r2SCAN meta-GGA predicts that Ag3 Ba1 Mg9 (C2/m) has a C$_{11}$ of 92.1 GPa, a C$_{12}$ of 19.7 GPa, a C$_{13}$ of 25.5 GPa, a C$_{22}$ of 67.5 GPa, a C$_{23}$ of 36.8 GPa and a C$_{33}$ of 69.3 GPa.